{"formula": "In2TeS", "sg": "Ima2", "case": "at 1 GPa", "xc": "r2SCAN", "unit-cell edge length a [Å]": 6.804, "b-axis length [Å]": 8.225, "lattice constant c [Å]": 8.213, "theoretical density [g cm⁻³]": 5.626, "mean nearest-neighbour distance [Å]": 2.801, "shortest Te–neighbor distance in the first coordination shell [Å]": 2.816}
{"formula": "BaO₁₂Sb₄Sr", "sg": "#10", "xc": "PBEsol", "calculated Eg (direct) [eV]": 3.120}
{"formula": "FeHSe₂", "sg": "#63", "xc": "TPSS", "net magnetic moment μ [μB/atom]": 0.14}
{"formula": "Ca₂O₃Pd", "sg": "#71", "case": "on the lattice of Sr2PdO3", "xc": "PBE", "remark": "doubtful", "electronic density of states near the Fermi level (within about 0.2 eV) [states/eV per atom]": 0.145}
{"formula": "Ba₃Mn₂N₆Sr₃", "sg": "#174", "case": "+1.5% biaxial strain in the (0001) plane", "xc": "PBEsol", "electronic density of states near the Fermi level (within about 0.4 eV) [states/eV per atom]": 0.453, "electron spin polarization in an energy window around EF [%]": 54.81, "largest atomic spin magnetic moment [Bohr magnetons]": 1.068, "energy relative to the unstrained structure [meV per atom]": 1.226, "average in-plane normal stress (+ tensile, − compressive) [GPa]": 0.678}
{"formula": "α-PbO", "sg": "P4/nmm", "xc": "rev-vdW-DF2", "unit-cell edge length a [Å]": 4.033, "lattice constant c [Å]": 5.038, "theoretical density [g cm⁻³]": 9.047, "mean nearest-neighbour distance [Å]": 2.341, "measured": "a = 3.98, c = 5.023 Å (α-PbO litharge, tetragonal), density 9.3 g/cm³ (litharge (tetragonal))"}
{"formula": "lithium hydroxide (LiOH)", "sg": "#129", "case": "+1% biaxial strain in the (001) plane", "xc": "HSE06@PBE", "calculated Eg [eV]": 6.10}
{"formula": "Pd2TeSeS2", "sg": "Pc", "xc": "r2SCAN", "cell volume per atom [Å^3/atom]": 23.1}
{"formula": "gold monochloride (AuCl)", "case": "nanosheet, +1% biaxial strain in its plane", "xc": "HSE06", "calculated Eg [eV]": 3.49}
{"formula": "BF₄InS", "sg": "#216", "xc": "r2SCAN", "cell volume per atom [Å^3/atom]": 12.5}
{"formula": "SbScSnTe₄", "case": "nanosheet", "xc": "HSE06", "remark": "doubtful: the step to a band edge, which was taken from another method's bands, may not hold here", "electron affinity (EA) [eV]": 3.65}
{"formula": "defect chalcopyrite zinc aluminum selenide", "case": "-1% uniaxial strain along [001]", "xc": "PET-OMat-S (machine-learned potential)", "energy relative to the unstrained structure [meV per atom]": 0.331, "σ (uniaxial, tension positive) [GPa]": -0.417}